Simulation summary

Al4Ti (R-3m, rhombohedral) / MACE-MPA-0 (machine-learned potential) / formation enthalpy: -0.1 eV/atom